First-principles data

crystal & space group & case & theory & remark & result \\
\hline
amorphous InGaZnO$_{4}$ generated with a cooling rate of 3 K/ps & - & Zn atom (bonded to 4 O; 2.07 Å from the defect) at an O vacancy (charge +2; the missing O was bonded to 1 In, 1 Ga and 2 Zn; nearest metals Zn at 2.1 Å, In at 2.2 Å, Zn at 2.3 Å, Ga at 2.6 Å and Ga at 3.6 Å) & HSE06 on r2SCAN geometries & such values missed their lab check; a learned potential made the glass; includes a lasting rearrangement of the glass & zinc-67 quadrupolar coupling C_Q -23.3 MHz \\
low quartz (silicon dioxide) & - & Te$_{\mathrm{O}}$, M$_{tot}$ = 1 μ_B at q = +1, M$_{tot}$ = 0 μ_B at q = 0 & hybrid DFT (HSE06) & - & donor level (0/+) above E$_{v}$ 2.86 eV; donor level (0/+) below E$_{c}$ 4.96 eV \\
an N vacancy in a stack of amorphous Ta2O5 between TiN(001) electrodes & - & 4.2 Å inside the electrode from interface 1, at a site bonded to 6 Ti, 8.6×10¹³ per cm² & DFT (PBEsol) & one site in one model; the oxide holds a little charge at the Fermi level; only its sign was checked against measurements & ΔΦ$_{B}$,n (> 0 when the effective work function increases) -0.01 eV \\
platinum monosilicide & No. 62 & Cl$_{\mathrm{i}}$ & r2SCAN + defect scattering theory & not checked against measurements; the crystal distorts easily, so it may depend on the cell; a host atom left its site as it relaxed & Tr(Δρ$_{0}$)/(3c) (c → 0) 48.4 μΩ cm per at.% \\
freestanding (111)-oriented HfO$_{2}$ thin film 3 cation layers thick, cut from the ferroelectric orthorhombic Pca2_1 phase & - & polar along c, F⁻ addition (positive face) paired with O-to-F exchange (negative face), 1 of each per cell, in-plane area 45 Å² & r2SCAN+rVV10 & not checked against measurements & bulk-normalized polar displacement at the slab center (component along the bulk polarization) 100 %; mid-film cation–anion polar displacement (in-plane magnitude) 0.221 Å; out-of-plane cation displacement relative to the anions at the slab centre (towards the positive face) 0.184 Å \\
SiBr2 adsorbed on Si-terminated C54-TiSi2(111) precovered with 17.6 Si per nm² & - & 1.36 nm² cell & rev-vdW-DF2 & the surface itself rearranges; the layer rearranges into a lower form than its reference; the layer has a lower arrangement that the search missed; the search may have missed a lower arrangement of the layer & shortest bond from adsorbate Si to surface Si 2.39 Å; longest Br-Si bond length in the adsorbate 2.27 Å \\
*RuO(CH$_{2}$CHCHCH$_{2}$) → *Ru(CH$_{2}$CHCHCH$_{2}$) + *O over Ru(10-15) & - & - & harmonic transition-state theory on r2SCAN+rVV10//rev-vdW-DF2 & the same calculation in rev-vdW-DF2 missed its lab check on barriers; a bond is so stretched that an adsorbate may be little more than its pieces & log10 of the forward rate constant in s⁻¹ at 200 °C 9.6; log10 of the forward rate constant in s⁻¹ at 300 °C 10.1; log10 of the forward rate constant in s⁻¹ at 400 °C 10.5 \\
hexafluoroacetylacetone (enol) adsorbed on θ-TaN(0001), with a full layer of NH in the places of the next N & - & non-dissociative adsorption, θ = 1.12 nm⁻² & r2SCAN+rVV10 & an idealized termination & Q$_{Bader}$(adsorbate), net -0.30 e; adsorption-induced work function change 1.03 eV \\
gas-phase reaction [Sc(OSiMe3)3]2 → 2 Sc(OSiMe3)3 & - & - & ωB97M(2)//PBE0-D3(BJ) & not checked against measurements & heat of dissociation at 298 K 312.7 kJ/mol \\
amorphous phase of SrTiO$_{3}$ & - & reaction Ti-O + H2O → Ti-OH + H-O of one molecule with one Ti-O bond, one representative 1.83 Å bond forming angles of 90°, 94° and 129° at O, with 5 O ligands on the attacked Ti and 2 Ti and 2 Sr on the leaving O & r2SCAN+rVV10 & a learned potential made the glass; other bonds change too & ΔE$_{ZPE}$ (free gas + empty glass → pre-reactive complex) 0.11 eV \\
an isolated pair of neutral Mg and Ar atoms & - & lowest electronic state found, head-on collision, by centre-of-mass energy & scalar-relativistic ωB97M-V & not checked against measurements & r$_{min}$ at 1 eV 2.322 Å; r$_{min}$ at 3 eV 1.898 Å; r$_{min}$ at 10 eV 1.532 Å; r$_{min}$ at 30 eV 1.235 Å; r$_{min}$ at 100 eV 0.884 Å; r$_{min}$ at 300 eV 0.621 Å \\
the aqueous equilibrium [SbF3(OH)]⁻ + H2O ⇌ [SbF3(OH)2]²⁻ + H⁺ & - & - & PBE0-D3(BJ)/SMD//B3LYP-D4 with 12 explicit outer waters & the same calculation in ωB97M-V/SMD missed its lab check; the method's mean absolute error on like measurements is 2.2 log units & acid ionization constant (pK_a) at 25 °C 8.5 \\
α-germanium monotelluride & - & Hf$_{\mathrm{Ge}}$, optimal growth conditions for doping, Hf at -2.86 eV and Ge at 0 eV on a chemical-potential scale where the pure elements are 0 & r2SCAN+rVV10 with HSE06 band edges & not checked against measurements & E$_{f}$(q = +2, E$_{F}$ = E$_{VBM}$) 1.14 eV; formation energy ΔE$_{f}$ with the Fermi level at the center of the bandgap 1.86 eV \\
amorphous 1:4:1 indium-gallium-zinc oxide & - & In atom (bonded to 5 O; 3.92 Å from the defect) at interstitial H (charge +1; as a hydroxyl; nearest metals Ga at 2.4 Å, Ga at 2.5 Å, Ga at 2.6 Å, Ga at 2.6 Å and In at 2.7 Å) & HSE06 on r2SCAN geometries & such values missed their lab check, which had only other elements; a learned potential made the glass & C_Q (e²qQ/h) of ¹¹⁵In -298 MHz \\
the gas-phase dissociation VBr⁺ → V + Br⁺ & - & - & ωB97M-V//ωB97X-D3(BJ) & not checked against measurements; includes a large, rough spin-orbit shift; a ground state's spin is unsure & ΔE$_{diss}$(0 K) 7.93 eV \\
an isolated pair of neutral Br and Ru atoms & - & lowest electronic state found, spin-unrestricted & scalar-relativistic PBE0 & unlike r2SCAN's & N↑ − N↓ at 1 Å separation 1 \\